DFT results

compound  symmetry  case  expt.  theory  remark  result
(110)-oriented LaSO surface  Cmce, No. 64  5.4-Å-thick slab  -  PBEsol+D3(BJ)  -  calculated Eg (direct) 2.195 eV
Zn4Cd4S4Se3Te  Pm  -  -  PET-OMAD-S (machine-learned potential)  -  bulk modulus K 59 GPa
SnTlCsF₆  P3m1, No. 156  -  -  LDA  -  relative permittivity εr (electronic contribution, averaged over directions) 2.316; static refractive index n(0) averaged over directions 1.522; double refraction (ne − no) -0.070
CrLi₂F₆  P4₂/mnm, No. 136  Sb dopant on a Cr site, 1 out of 4  -  WC  -  total magnetic moment per cell 7 μ_B; maximum local spin moment 2.163 μ_B
ordered Cd₀.₂₅Mg₀.₂₅Zn₀.₅O  Amm2, No. 38  -  -  MACE-MPA-0 (machine-learned potential)  -  S-wave velocity of the polycrystalline material 2.340 km s⁻¹; Debye temperature from elastic wave velocities 325.4 K
Ta3Ga2  -  (100) film, about 10 Å thick, with B for the outermost Ga  -  GGA-PBEsol  -  mean nearest-neighbour distance 2.437 Å; distance between the outermost atomic planes 8.774 Å; nearest-neighbour distance from a substitution site to the rest of the slab 2.152 Å
wurtzite AlAs  P63mc  (10-10) surface, 14.0 Å film  AlAs (zincblende, F-43m): electron affinity 3.5 eV (298 K)  GGA-PBE  -  conduction band minimum below the vacuum level 3.83 eV
B2 AlRh  Pm3̄m, No. 221  -  -  r²SCAN  -  ν (Hill average) 0.280; longitudinal wave velocity of the polycrystalline aggregate 6.659 km s⁻¹; S-wave velocity of the polycrystalline material 3.682 km s⁻¹; Debye temperature from elastic wave velocities 516.8 K
AlSc₃O₆  R3, No. 146  neutral interstitial F atom, periodic cell with 40 atoms  -  r2SCAN+D3(BJ)  -  calculated largest energy gap near the Fermi level 4.610 eV; calculated HOMO-LUMO gap 0.000 eV
(010)-oriented BaSbCl surface  Cc, No. 9  5.3-Å-thick slab  -  PBEsol+D3(BJ)  doubtful: it includes the strain energy of another functional's geometry  surface energy σ 0.11 J/m2
AlScO₃  R3c, No. 161  -  AlScO3 (Pnma): transverse speed of sound 4.86 km/s (polycrystal, bulk density 4.15 g/cm3); AlScO3 (perovskite, Pnma): longitudinal speed of sound 10.08 km/s (isotropic aggregate value)  GGA-PBEsol  -  elastic stiffness constant C13 100.6 GPa; elastic stiffness constant C33 254.5 GPa; elastic stiffness constant C44 103.6 GPa; ν (Hill average) 0.271; longitudinal wave velocity of the polycrystalline aggregate 8.967 km s⁻¹; S-wave velocity of the polycrystalline material 5.025 km s⁻¹
PtTiSe₂Te₂  P3̄m1, No. 164  Bi dopant on a Pt site, 1 out of 4  -  r2SCAN+D3(BJ)  -  electronic density of states near the Fermi level (within about 0.4 eV) 0.546 states/eV per atom; spin polarization near the Fermi level 8.41 %; total magnetic moment per cell 0.271 μ_B; maximum local spin moment 0.076 μ_B